Calculated properties

| Formula | Symmetry | Functional | Remark | E_form [eV atom⁻¹] |
|---|---|---|---|---|
| TiRuFeGe | F4̄3m | PBEsol | - | -0.61 |
| Ti4Ru2NiAl9 | P4mm | revTPSS | doubtful: it includes the strain energy of another functional's geometry | -0.42 |
| In₃Ga₂NAs₄ | Cm | PBEsol+D3 | - | -0.21 |
| CoPtPd2Si4 | Pm | PBEsol | - | -0.65 |
| PdAg₃ | P6₃/mmc | vdW-DF2 | - | -0.06 |
| TiNAt | Pmmn | r2SCAN+D3(BJ) | - | -1.39 |
| La₂MnIr₃As₄ | P4̄m2 | HSE06 | doubtful: it includes the strain energy of another functional's geometry | -1.01 |
| NaAuS | P63/mmc | PBEsol | - | -0.53 |